Simulation summary

| Formula | Symmetry | Theory | Result |
|---|---|---|---|
| SrLaAuIn intermetallic | F-43m, cubic | DFT-r2SCAN | imaginary part of the interband dielectric function at 0.5 eV 17; imaginary part of the interband dielectric function at 0.75 eV 42; imaginary part of the interband dielectric function at 1 eV 27; imaginary part of the interband dielectric function at 1.25 eV 17; imaginary part of the interband dielectric function at 1.5 eV 20; imaginary part of the interband dielectric function at 2 eV 18 |
| Ti5Ta5Ge6 (titanium tantalum germanide) | Amm2, orthorhombic | DFT-r2SCAN | imaginary part of the interband dielectric function at 0.5 eV 68; imaginary part of the interband dielectric function at 0.75 eV 40; imaginary part of the interband dielectric function at 1 eV 29; imaginary part of the interband dielectric function at 1.25 eV 26; imaginary part of the interband dielectric function at 1.5 eV 23; imaginary part of the interband dielectric function at 2 eV 23 |
| TiAgAl intermetallic | Imma, orthorhombic | DFT-r2SCAN | imaginary part of the interband dielectric function at 0.5 eV 54; imaginary part of the interband dielectric function at 0.75 eV 46; imaginary part of the interband dielectric function at 1 eV 37; imaginary part of the interband dielectric function at 1.25 eV 26; imaginary part of the interband dielectric function at 1.5 eV 23; imaginary part of the interband dielectric function at 2 eV 16 |
| Hf5Ga2Sb | I4/mcm | DFT-r2SCAN | imaginary part of the interband dielectric function at 0.5 eV 74; imaginary part of the interband dielectric function at 0.75 eV 38; imaginary part of the interband dielectric function at 1 eV 28; imaginary part of the interband dielectric function at 1.25 eV 18; imaginary part of the interband dielectric function at 1.5 eV 15; imaginary part of the interband dielectric function at 2 eV 15 |
| NaAu4Ga2 intermetallic | P21/c, monoclinic | DFT-r2SCAN | imaginary part of the interband dielectric function at 0.5 eV 92; imaginary part of the interband dielectric function at 0.75 eV 75; imaginary part of the interband dielectric function at 1 eV 59; imaginary part of the interband dielectric function at 1.25 eV 44; imaginary part of the interband dielectric function at 1.5 eV 33; imaginary part of the interband dielectric function at 2 eV 22 |
| AsSb3Se2Y6 | C2/m, monoclinic | r²SCAN+rVV10 | imaginary part of the interband dielectric function at 0.5 eV 0.78; imaginary part of the interband dielectric function at 0.75 eV 0.78; imaginary part of the interband dielectric function at 1 eV 0.71; imaginary part of the interband dielectric function at 1.25 eV 2.2; imaginary part of the interband dielectric function at 1.5 eV 4.1; imaginary part of the interband dielectric function at 2 eV 6.6 |
| HfRh | Immm | DFT-r2SCAN | imaginary part of the interband dielectric function at 0.5 eV 46; imaginary part of the interband dielectric function at 0.75 eV 41; imaginary part of the interband dielectric function at 1 eV 30; imaginary part of the interband dielectric function at 1.25 eV 24; imaginary part of the interband dielectric function at 1.5 eV 22; imaginary part of the interband dielectric function at 2 eV 22 |
| Mg2ZrCo intermetallic | P4mm, tetragonal | DFT-r2SCAN | imaginary part of the interband dielectric function at 3 eV 16; imaginary part of the interband dielectric function at 5 eV 6.0 |
| Ti9W4Co intermetallic | P63/mmc, hexagonal | DFT-r2SCAN | imaginary part of the interband dielectric function at 0.5 eV 76; imaginary part of the interband dielectric function at 0.75 eV 63; imaginary part of the interband dielectric function at 1 eV 49; imaginary part of the interband dielectric function at 1.25 eV 41; imaginary part of the interband dielectric function at 1.5 eV 34; imaginary part of the interband dielectric function at 2 eV 26 |
| Np2Ir3Zn intermetallic | R-3m, rhombohedral | DFT-r2SCAN | imaginary part of the interband dielectric function at 0.5 eV 97; imaginary part of the interband dielectric function at 0.75 eV 57; imaginary part of the interband dielectric function at 1 eV 47; imaginary part of the interband dielectric function at 1.25 eV 40; imaginary part of the interband dielectric function at 1.5 eV 35; imaginary part of the interband dielectric function at 2 eV 25 |
| ScMg3Zn4 intermetallic | I4/mmm, tetragonal | DFT-r2SCAN | imaginary part of the interband dielectric function at 3 eV 15; imaginary part of the interband dielectric function at 5 eV 4.2 |
| MgRhIn2 intermetallic | Cmcm, orthorhombic | DFT-r2SCAN | imaginary part of the interband dielectric function at 0.5 eV 69; imaginary part of the interband dielectric function at 0.75 eV 48; imaginary part of the interband dielectric function at 1 eV 35; imaginary part of the interband dielectric function at 1.25 eV 28; imaginary part of the interband dielectric function at 1.5 eV 20; imaginary part of the interband dielectric function at 2 eV 14 |
| Pd2Cu2Au7 intermetallic | Immm, orthorhombic | DFT-r2SCAN | imaginary part of the interband dielectric function at 0.5 eV 71; imaginary part of the interband dielectric function at 0.75 eV 23; imaginary part of the interband dielectric function at 1 eV 13; imaginary part of the interband dielectric function at 1.25 eV 12; imaginary part of the interband dielectric function at 1.5 eV 13; imaginary part of the interband dielectric function at 2 eV 14 |
| Ni3Cu2Ga8 intermetallic | Cmmm, orthorhombic | DFT-r2SCAN | imaginary part of the interband dielectric function at 3 eV 16; imaginary part of the interband dielectric function at 5 eV 8.1 |
| Mg8Pt2Ga intermetallic | C2/m, monoclinic | DFT-r2SCAN | imaginary part of the interband dielectric function at 3 eV 8.3; imaginary part of the interband dielectric function at 5 eV 3.2 |
| NiPtS4 | C2/m | r²SCAN+rVV10 | imaginary part of the interband dielectric function at 0.5 eV 11; imaginary part of the interband dielectric function at 0.75 eV 14; imaginary part of the interband dielectric function at 1 eV 20; imaginary part of the interband dielectric function at 1.25 eV 18; imaginary part of the interband dielectric function at 1.5 eV 15; imaginary part of the interband dielectric function at 2 eV 19 |